When the recoil ejection of Cl from the surface of reconstructed OH-terminated amorphous Al2O3 after addition of HCl at 0.9 per nm² (T = 0 K, cell area A = 1.11 nm², E_recoil = 6.255 eV, outward and ⊥ surface, Cl bound to 1 surface Al, height −0.34 Å relative to the topmost atom, single trajectory) is calculated with r2SCAN molecular dynamics (remark: a learned potential made the glass), the peak magnitude of the restoring force acting on the Cl recoil is 2.23 eV/Å, the upward displacement of the Cl atom at maximum force is 0.66 Å, the zenith angle of the direction of travel as the ejected Cl clears the surface is 1 degrees, the kinetic energy of Cl parallel to the surface at the moment of escape is 0.00 eV, the lattice kinetic energy as the departing Cl atom clears the slab is 0.28 eV and the greatest atomic displacement in the substrate at the instant the recoiling Cl escapes is 0.37 Å.